At the DFT-r2SCAN level, Se-decorated O vacancy near the interface of amorphous Al2O3 on amorphous InGaZnO4 (distance from interface 1 into the amorphous InGaZnO4: 0.2 Å) (remark: one site in one model; a lower structure may be missing; the passivant doesn't stay bonded at the defect; includes a wider rearrangement of the stack; its depth differs with its charge; not checked against measurements) shows a detachment energy of selenium as a free atom when the Fermi level lies at midgap of amorphous InGaZnO4 of 2.88 eV.